Calculated properties

Cs2GeI4 in #139 by r2SCAN+rVV10 => electron DOS effective mass 0.92 m₀, conduction-band effective DOS at room temperature 2.2e+19 cm^-3, gap to the next-higher conduction band 0.00 eV, mh* 0.14 m₀, mdh* 0.52 m₀, valence band effective density of states Nv at room temperature 9.3e+18 cm^-3
La3NpO4Cl4 in #99 by r²SCAN => electron DOS effective mass 2.7 m₀, conduction-band effective DOS at room temperature 1.1e+20 cm^-3, separation between the lowest conduction band and the next one of the same spin 0.01 eV, separation between the spin-up and spin-down conduction band minima 0.02 eV, mh* 4.6 m₀, mdh* 2.7 m₀
Ba2BeH6 in #164 by r²SCAN => electron DOS effective mass 0.83 m₀, conduction-band effective DOS at room temperature 1.9e+19 cm^-3, gap to the next-higher conduction band 1.43 eV, mh* 0.62 m₀, mdh* 2.5 m₀, valence band effective density of states Nv at room temperature 1e+20 cm^-3
Ba2Mn2O5 in #55 by r2SCAN+U => electron DOS effective mass 3.5 m₀, conduction-band effective DOS at room temperature 1.6e+20 cm^-3, separation between the lowest conduction band and the next one of the same spin 0.00 eV, mh* 3.2 m₀, mdh* 4.6 m₀, valence band effective density of states Nv at room temperature 2.5e+20 cm^-3
NaMgRhH6 in #216 by r²SCAN => electron DOS effective mass 1.1 m₀, conduction-band effective DOS at room temperature 3e+19 cm^-3, gap to the next-higher conduction band 2.71 eV, mh* 0.93 m₀, mdh* 6.5 m₀, valence band effective density of states Nv at room temperature 4.2e+20 cm^-3
ZrTiCo2Sb2 in #6 by r²SCAN => electron DOS effective mass 3.9 m₀, conduction-band effective DOS at room temperature 1.9e+20 cm^-3, gap to the next-higher conduction band 0.00 eV, mh* 1.5 m₀, mdh* 2.9 m₀, valence band effective density of states Nv at room temperature 1.2e+20 cm^-3
HfAt2O7 in #63 by r²SCAN => electron DOS effective mass 2.4 m₀, conduction-band effective DOS at room temperature 9.3e+19 cm^-3, gap to the next-higher conduction band 0.24 eV, mh* 0.85 m₀, mdh* 2.1 m₀, valence band effective density of states Nv at room temperature 7.9e+19 cm^-3
C5H9Al3FN2O12P3 in #2 by r2SCAN+rVV10 => electron DOS effective mass 8.9 m₀, conduction-band effective DOS at room temperature 6.7e+20 cm^-3, gap to the next-higher conduction band 0.20 eV, mdh* 19 m₀, valence band effective density of states Nv at room temperature 2.1e+21 cm^-3, energy separation between the two highest valence bands 0.20 eV
CuFeBr4 in I-4 by r2SCAN+U+rVV10 => electron DOS effective mass 8.3 m₀, conduction-band effective DOS at room temperature 6e+20 cm^-3, separation between the lowest conduction band and the next one of the same spin 0.03 eV, mh* 6.3 m₀, mdh* 8.3 m₀, valence band effective density of states Nv at room temperature 6e+20 cm^-3
CsYMgSe3 in #11 by r2SCAN+rVV10 => electron DOS effective mass 0.90 m₀, conduction-band effective DOS at room temperature 2.2e+19 cm^-3, gap to the next-higher conduction band 0.43 eV, mh* 1.4 m₀, mdh* 1.9 m₀, valence band effective density of states Nv at room temperature 6.8e+19 cm^-3
Ba2CeZrS6 in P21/c by r2SCAN+rVV10 => electron DOS effective mass 35 m₀, conduction-band effective DOS at room temperature 5.3e+21 cm^-3, gap to the next-higher conduction band 0.00 eV, mh* 2.8 m₀, mdh* 7.1 m₀, valence band effective density of states Nv at room temperature 4.7e+20 cm^-3
MgSiF6 (magnesium silicofluoride) in #163 by r²SCAN => electron DOS effective mass 0.55 m₀, conduction-band effective DOS at room temperature 1e+19 cm^-3, gap to the next-higher conduction band 1.96 eV, mh* 15 m₀, mdh* 28 m₀, valence band effective density of states Nv at room temperature 3.7e+21 cm^-3
GdCrF6 in R-3 by r2SCAN+U => electron DOS effective mass 15 m₀, conduction-band effective DOS at room temperature 1.5e+21 cm^-3, separation between the lowest conduction band and the next one of the same spin 0.00 eV, separation between the spin-up and spin-down conduction band minima 0.84 eV, mh* 21 m₀, mdh* 23 m₀
Na3MgIn3Br8 in #166 by r2SCAN+rVV10 => electron DOS effective mass 0.60 m₀, conduction-band effective DOS at room temperature 1.2e+19 cm^-3, gap to the next-higher conduction band 0.36 eV, mh* 0.77 m₀, mdh* 1.3 m₀, valence band effective density of states Nv at room temperature 3.6e+19 cm^-3
Mn2P2S7 in #5 by r²SCAN => electron DOS effective mass 1.8 m₀, conduction-band effective DOS at room temperature 6.2e+19 cm^-3, separation between the lowest conduction band and the next one of the same spin 0.04 eV, mh* 2.6 m₀, mdh* 4.2 m₀, valence band effective density of states Nv at room temperature 2.2e+20 cm^-3
AgScGeS3 in #62 by r²SCAN => electron DOS effective mass 0.57 m₀, conduction-band effective DOS at room temperature 1.1e+19 cm^-3, gap to the next-higher conduction band 0.31 eV, mh* 1.2 m₀, mdh* 2.0 m₀, valence band effective density of states Nv at room temperature 7.2e+19 cm^-3